Calculated properties

Ta4WC5(100) surface [C2/m], slab thickness = 9.0 Å by r²SCAN → theoretical bandgap 0.0 eV
Mg5S4Se(100) surface [I4/mmm], slab thickness = 5.6 Å by LDA → work function 4.3 eV
LiO2(001) surface [Pbca], slab thickness = 3.7 Å by r²SCAN → E_vac − E_CBM 5.5 eV
K3Ta2PbO9 [P-3m1], neutral K vacancy (site 2 of 2), 30-atom cell, from the pure elements by PET-OMAD-S (machine-learned potential) → formation enthalpy 5.0 eV
Ca3Cu2 [P4/mbm], Y substituting for Ca (6-fold site), 1 in 18 by r²SCAN → density of states N(E) averaged over approximately EF ± 0.4 eV 0.661 states/eV per atom
CoFe(110) surface [Pm-3m], slab thickness = 7.9 Å by MEAM (force field) → surface energy γ 2.5 J/m²
trigonal Na3InCl6, Br_Cl defect, 1 of 24 replaced by vdW-DF2 (remark: doubtful: it includes the strain energy of another functional's geometry) → substitution energy 0.4 eV
MgZnSi2O6 [C2/c] by DD-PBE0 → theoretical largest eigenvalue gap in the neighborhood of the Fermi level 7.780 eV, theoretical HOMO-LUMO gap 7.780 eV
Y2ScIn2 [P4/mbm], (100) surface, 11.7 Å film by HSE06 (remark: doubtful: it includes the strain energy of another functional's geometry) → surface energy γ 1.4 J/m²
InSbGeTe4 [R3m], atomically thin sheet, 1L nanosheet by HSE06 (remark: doubtful) → valence band maximum below the vacuum level 5.6 eV
MgPd2Cu [P4/mmm], C_i× defect, 32-atom simulation cell, with respect to the elemental phases by r²SCAN → formation enthalpy 1.8 eV
Heusler alloy TiRu2Ge(110) surface, slab thickness = 10.6 Å by r²SCAN → work function 4.3 eV
InSbCl6 [P312], Sb_i× defect, 24-atom simulation cell, with respect to the elemental phases by mBEEF (remark: doubtful: it includes the strain energy of another functional's geometry) → formation enthalpy 2.3 eV
Y2GaSnGe [P2_1/m], Cd_Ga defect, 1 of 6 replaced by r2SCAN+SOC → density of states N(E) averaged over approximately EF ± 0.4 eV 0.510 states/eV per atom
MgCu2 [P63/mmc], (10-10) surface, 12.8 Å film by HSE06 → density of states N(E) averaged over approximately EF ± 0.2 eV 0.283 states/eV per atom
BaFeO6I [P312] by TASK (remark: not the ground state; doubtful) → directional harmonic mean hole mass ⟨1/mh*⟩⁻¹ 3.920 m_0